[HSE06] wurtzite Al0.67Sc0.33N doped with 12.5% Lu on the cation sites, stress-free, one quasi-random Al26Sc16Lu6N48 cell (remark: this method missed its lab check): theoretical band gap (counting any defect levels) = 4.30 eV
[scalar-relativistic ωB97M-V] pair of neutral Mg and Tl atoms in vacuum, lowest electronic state found, relative to the separate atoms (remark: not checked against measurements; lacks spin-orbit coupling, which matters here): interaction energy (1.5 Å apart) = 17.81 eV, interaction energy (1.6 Å apart) = 12.64 eV, interaction energy (1.8 Å apart) = 6.349 eV, interaction energy (2 Å apart) = 3.089 eV, interaction energy (2.2 Å apart) = 1.374 eV, interaction energy (2.4 Å apart) = 0.480 eV
[r²SCAN+rVV10] short-circuited RuAl/KNbO3/RuAl (001) heterostructure with Ru-terminated RuAl and with KNbO3 in the tetragonal P4mm phase, 17 cation planes thick, ending in KO, CsCl-type RuAl strained to fit the film, abrupt single-domain model (remark: not checked against measurements; the electrode is strained by up to 5.8%; carriers spilled into the film in r2SCAN+rVV10, so barriers and fields reflect a pinned band edge, not the interface): out-of-plane polarization in the film's middle as a share of the bulk's = 88 %
[r²SCAN-D4//ωB97X-D3(BJ)] removal of one fluorine atom from an isolated SiHFBrI molecule to leave SiHBrI (remark: not checked against measurements): bond dissociation energy at 0 K = 6.24 eV
[r²SCAN with HSE06 band edges] Pb2ZrTiO6 (No. 160), Sb_Zr defect, in the growth that favours it most, with chemical potentials relative to the elements of -0.06 eV for Sb and -6.37 eV for Zr (remark: not checked against measurements): formation energy with Fermi level at valence band top (charge +1) = -1.90 eV, formation energy with Fermi level in mid gap = 0.04 eV
[r²SCAN on HSE06 geometries] Si-I, F_i-O_i, charge 0, spin 1/2, about Cs symmetry, nucleus: O with 2 Si at 1.61 to 1.65 Å, part of the defect, 3.42 Å from the atom with the most spin (remark: this charge is never the stable one): quadrupole coupling eQVzz/h of ¹⁷O = -4.08 MHz, net spin on the atom (in its Voronoi cell) = 0.006 electrons
[HSE06] near-interface Si dangling bond (back bonds: 2 Si, 1 O) in Al2O3 on Si(001), 0.6 Å into the Si from interface 1, the upper (001) face of Si against Al2O3 (remark: one site in one model; shallow levels aren't counted): stable charge with the Fermi level at the VBM of Si = 1 e, stable charge with the Fermi level at the CBM of Si = -1 e
[r²SCAN] amorphous In-Zn-O with In:Zn = 1:3, 19 non-hydroxyl O atoms (those within 4 Å of the defect) at an O vacancy holding two H (charge +2; as one H on metal and a hydroxyl; the missing O was bonded to 3 In and 1 Zn; nearest metals Zn at 2.1 Å, In at 2.1 Å, In at 2.2 Å, In at 2.7 Å and Zn at 2.8 Å) (remark: not checked against measurements; a learned potential made the glass; without the cell's charged background, about 0.2 eV higher per unit of positive charge): mean initial-state O 1s binding-energy shift (relative to the same atoms without the defect) = 0.09 eV